the gas-phase dissociation Zr(iPr)(OMe)3 → Zr(OMe)3 + iPr
functional: B2GP-PLYP-D3(BJ)//ωB97X-D3(BJ)
remark: not checked against measurements
dissociation energy at 0 K: 2.68 eV

(0001) surface of β-Si3N4 terminated by F (6.0 nm⁻²) and NH (6.0 nm⁻²), etch step (*N)2(*NH)SiF + HF(g) + HF(g) → (*N)2SiF2···*NH2 + HF(g) (HF adding across the Si-N back bond (to *NH), with a second HF as the proton's relay), 1.50 nm² cell
functional: RPBE//r²SCAN+rVV10
remark: r2SCAN+rVV10 missed its lab check on barriers; a lower path may exist
Ea (from the adsorbed state): 1.39 eV
ΔE‡ measured from the separated reactants: 1.18 eV
reverse activation energy relative to the adsorbed products: 0.45 eV

non-crystalline HfO2 with 6.7 surface OH groups per square nanometer, reaction C2H5O* + H2O → EtOH + OH* at a full inhibitor layer of ethanol (bound by EtOH + OH* → C2H5O* + H2O; 5.9 per nm²), 1.19 nm² cell, gas at 10 Pa
functional: transition-state theory on rev-vdW-DF2//r²SCAN+rVV10
remark: r2SCAN+rVV10 missed its lab check on layers' densities and losses; one patch of a glass that a learned potential made; the reference surface relaxed to a lower form
log10 of the net rate per site in s⁻¹ at 150 °C, ignoring competing reactions: 3.9
log10 of the net rate per site in s⁻¹ at 250 °C, ignoring competing reactions: 3.5
log10 of the net rate per site in s⁻¹ at 350 °C, ignoring competing reactions: 3.1
log10 of the net rate per site in s⁻¹ at 450 °C, ignoring competing reactions: 2.9

gaseous MoCl(CO)2⁺, cation of: dicarbonylchloromolybdenum
functional: ωB97M-V//ωB97X-D3(BJ)
remark: a ground state's spin is unsure
ground-state multiplicity: 3

c-Ge (Fd-3m) at a substitutional As doping level of 3.4×10²⁰ cm⁻³ (atomic fraction 0.781%), periodic array of neutral dopants, at the undoped r2SCAN lattice, no spin-orbit coupling, conduction band edge taken at L
functional: LAK on r²SCAN geometries
remark: the same calculation in HSE06 missed its lab check; the sampled k-points may miss some valleys
optical bandgap increase of the undoped host with as many excess electrons in a homogeneous neutralizing background: 0.256 eV
optical mass m_opt with the donors replaced by host atoms and jellium at the same free-electron count: 0.158 m0
unscreened ωp of the jellium-compensated pristine host at equal electron concentration: 1.73 eV

titania (TiO2) (space group P4_2/mnm), shear displacement by [110] across the (001) plane, between atomic planes 1.48 Å apart
functional: HSE06 on r²SCAN geometries
remark: not checked against measurements; a relaxation didn't converge; the crystal is soft or unstable, so it depends on the cell's height; the crystal came apart on this path, so it's no barrier to slip
γ_usf with in-plane atomic positions held fixed and relaxation along the plane normal: 3260 mJ/m²

disilicon dinitride oxide (Si2N2O) (space group Cmc2_1), point defect V_{N}, charge +1, atom: O with 2 Si at 1.60 to 1.65 Å, 2.6 Å from the defect
functional: r²SCAN
remark: the vacancy's electrons may be shared out unevenly
ground-state Bader charge of O: -1.63 e
change in O Bader charge relative to the perfect crystal: 0.01 e

reaction Ti(CH3NCH2)(N(CH3)2)2(Cp)* → Ti(N(CH3)2)2(Cp)* + CH3NCH2* on Al-terminated γ-TiAl(110)
functional: RPBE//rev-vdW-DF2
remark: may include the slab's own magnetism; the program warned about an electronic state
reaction barrier measured from the adsorbed reactant: 0.58 eV

O-site vacancy in amorphous quaternary In–Ga–Zn–O, In:Ga:Zn = 4:2:3, 168-atom sample no. 6, Fermi level at the conduction band minimum, against ½O2
functional: DD-PBE0
remark: a learned potential made the glass; not checked against measurements
formation energy at the most stable site in charge state 0: 2.43 eV

low-density a-InGaZnO4 model with ρ = 5.24 g·cm⁻³, O atom (bonded to 2 Ga and 2 Zn; 2.25 Å from the defect) at interstitial H (charge -1; as a hydroxyl; nearest metals Ga at 2.6 Å, In at 2.7 Å, In at 2.7 Å, In at 2.9 Å and Zn at 3.0 Å)
functional: HSE06 on r²SCAN geometries
remark: such values missed their lab check; a learned potential made the glass; metals trap two of the electrons, and in HSE06 such forms are almost never as stable as charge +1; includes a lasting rearrangement of the glass
¹⁷O NMR quadrupolar coupling parameter C_Q: 3.22 MHz

0.50 ML O/W(110) in the (2×1) phase (3-fold hollow sites), tetrakis(dimethylamido)hafnium adsorbed, 1.13 nm² cell
functional: transition-state theory on optB88-vdW//r²SCAN+rVV10
remark: not checked against measurements; the adsorbed molecule has a nearly broken bond
activation energy of non-dissociative desorption at 250 °C (Arrhenius): 2.56 eV
150 °C rate constant for desorption as the intact molecule, as log10(k/s⁻¹): -6.4
250 °C rate constant for desorption as the intact molecule, as log10(k/s⁻¹): -0.6
350 °C rate constant for desorption as the intact molecule, as log10(k/s⁻¹): 3.4
450 °C rate constant for desorption as the intact molecule, as log10(k/s⁻¹): 6.2

the reaction Ti(cyclo[CCHCHCHCH])(Cp)* → Ti(Cp)* + cyclo[CCHCHCHCH]* on Si-terminated C54-TiSi2(111)
functional: RPBE//rev-vdW-DF2
reaction barrier measured from the adsorbed reactant: 0.83 eV

free-standing (101)-cut membrane of rutile-structured GeO2 (P42/mnm) comprising 6 cationic layers, 2×1 cell, with 2 H2O taken up on each face per 46 Å² cell
functional: LDA on r²SCAN+rVV10 geometries
remark: not checked against measurements; sensitive to the arrangement of H
magnitude of the vacuum potential step across the slab: 0.00 eV

transition state of the gas-phase reaction HCl + Si(OH)3(Si(OH)3) → SiH(OH)3 + SiCl(OH)3, singlet path; second reactant: a molecular model of an oxygen vacancy, which is an Si-Si bond; surface modeled: silica
functional: ωB97X-D3(BJ)
length of the H-Cl bond being cleaved: 1.62 angstrom
H-Cl Mayer bond order (breaking bond): 0.38
r_Si–Si (bond being broken): 2.50 angstrom
Mayer BO (Si-Si, breaking): 0.54
forming H–Si bond length: 1.84 angstrom
H–Si Mayer bond order (forming bond): 0.29

cubic boron monoarsenide, point defect Cu_{i}, with the pure elements as reservoirs
functional: r²SCAN with HSE06 band edges
remark: a lower state may be missing; not checked against measurements
midgap formation energy: 3.60 eV
preferred defect charge q with the electron chemical potential at mid-gap: 1 e

gas-phase dissociation Ir(NMe2)3⁻ → Ir(NMe2)2⁻ + NMe2
functional: ωB97M-V//ωB97X-D3(BJ)
remark: not checked against measurements
dissociation energy D_0: 1.91 eV